bare Cu(111) surface, reaction PhPO3H2 → C6H6O3P* + H* (by C-H scission; PhPO3H2 = phenylphosphonic acid), 0.88 nm² of surface per supercell by r2SCAN+rVV10 → q_B(reacting Cu, TS) from Bader charge analysis 0.13 e, q_B(reacting C, TS) from Bader charge analysis -0.23 e, q_B(reacting H, TS) from Bader charge analysis -0.06 e